Computed values

With r²SCAN, we obtain for tetragonal Li2TiGeO5 (space group P4/nmm) a density of 3.68 g/cm^3, an E_compound − E_competing phases of 1 meV atom⁻¹ and a cohesive energy Ec of 5.41 eV/atom. Calculations on a (0001)-oriented surface of hexagonal MoRu3 (space group P6_3/mmc) with r²SCAN yield a surface energy γ of 2.54 J/m^2.